Ti4Pt4AlInSb2 in I-4 by MS0 => energy of mixing from Ti2Pt2InSb and Ti2Pt2AlSb in the I-42d structure -1.202 meV/atom